DFT results

solid CB4F6O (SMILES [O+]#C[B-](B(F)F)(B(F)F)B(F)F), molecular solid crystallizing in P21/c, primitive cell containing 8 formula units by rev-vdW-DF2 => mass density 1.861 g/cm^3, unit-cell length along the unique axis 11.201 angstrom, lowest non-acoustic phonon frequency at the Gamma point 20 cm⁻¹